DFT results

the reaction Ru(CH3C(CH2)CC(CH2)CH3)(EtCp)* → Ru(EtCp)* + CH3C(CH2)CC(CH2)CH3* on Ru(10-11) / RPBE//rev-vdW-DF2 / energy barrier for the surface reaction from the adsorbed initial state 0.28 eV
CH3CH2C(O)CCHCCHCH* dissociation into CH3CH2C(O)CCHC* and C2H2* on Mo(110) / optB88-vdW//rev-vdW-DF2 (remark: the same calculation in rev-vdW-DF2 missed its lab check; the barrier may be too low, as DFT didn't follow the whole path) / energy barrier for the surface reaction from the adsorbed initial state 0.63 eV
reaction SiBr3I* → SiBr3* + I* on Si-terminated ZrSi2(021) (axes c < a < b) / rev-vdW-DF2 (remark: this method missed its lab check; the saddle is mainly another motion than the bond's breaking) / energy barrier for the surface reaction from the adsorbed initial state 0.07 eV / transition-state energy referenced to the vapour-phase reactant -0.70 eV
elementary step Co(CH3CH(CH3)NC(CH2)NCH(CH3)CH3)_ad → Co_ad + CH3CH(CH3)NC(CH2)NCH(CH3)CH3_ad on silicon-terminated CoSi2(111) / rev-vdW-DF2 (remark: this method missed its lab check; the saddle has no imaginary mode on a rigid slab; DFT didn't follow the whole path; the saddle is mainly another motion than the bond's breaking) / energy barrier for the surface reaction from the adsorbed initial state 1.24 eV
dissociation of SiH2N(C(CH3)(NCH3))(CH3)* into SiHN(C(CH3)(NCH3))(CH3)* and H* on Cu(111) / RPBE//rev-vdW-DF2 / energy barrier for the surface reaction from the adsorbed initial state 0.57 eV
SiHF_ads → SiH_ads + F_ads on silicon-terminated TiSi2(111) with the C54 structure / r2SCAN+rVV10//rev-vdW-DF2 (remark: the same calculation in rev-vdW-DF2 missed its lab check; the surface itself rearranges) / energy barrier for the surface reaction from the adsorbed initial state 0.93 eV
the reaction Ir(CH2CHCH2)(CO)* → Ir(CO)* + CH2CHCH2* on Si-terminated IrSi(011) (axes b < a < c) / rev-vdW-DF2 (remark: this method missed its lab check) / energy barrier for the surface reaction from the adsorbed initial state 0.45 eV
bond scission of adsorbed CF3C(O)O that gives CF2C(O)O* and F* on rhodium (211) / rev-vdW-DF2 (remark: this method missed its lab check) / energy barrier for the surface reaction from the adsorbed initial state 1.33 eV
reaction Ni(iPr-amd)* → Ni* + iPr-amd* on Ni/Si-terminated NiSi(111), iPr-amd: N,N'-diisopropylacetamidinate / r2SCAN+rVV10//rev-vdW-DF2 (remark: the same calculation in rev-vdW-DF2 missed its lab check; DFT didn't follow the whole path) / energy barrier for the surface reaction from the adsorbed initial state 1.36 eV
surface reaction Al(CH3CH(CH2)CH3)3F(ads) → Al(CH3CH(CH2)CH3)2F(ads) + CH3CH(CH2)CH3(ads) on RhAl(110) with mixed Al/Rh termination / rev-vdW-DF2 (remark: this method missed its lab check) / energy barrier for the surface reaction from the adsorbed initial state 0.67 eV
C2H6* → 2 CH3* on the Si-terminated HfSi(210) surface (b < c < a) / optB88-vdW//rev-vdW-DF2 (remark: the same calculation in rev-vdW-DF2 missed its lab check) / energy barrier for the surface reaction from the adsorbed initial state 2.58 eV / transition-state energy referenced to the vapour-phase reactant 2.13 eV
the reaction CH2NH* → CHNH* + H* on Al/Sc-terminated Al3Sc(111) / optB88-vdW//rev-vdW-DF2 (remark: the same calculation in rev-vdW-DF2 missed its lab check) / energy barrier for the surface reaction from the adsorbed initial state 0.67 eV / transition-state energy referenced to the vapour-phase reactant -1.45 eV